Calculated properties

Within DFT-HSE06, a gallium-on-phosphorus substitution in ZB InP (charge -1, spin 1/2, about C1 symmetry, nucleus: P with 4 In at 2.56 to 2.58 Å, 4.21 Å from the atom with the most spin) (remark: the isotropic part lacks core polarization) is found to have an isotropic component of the phosphorus-31 hyperfine tensor of 81.5 MHz and an anisotropic part of the ³¹P hyperfine tensor, (A∥ − a_iso)/2 of 22.1 MHz.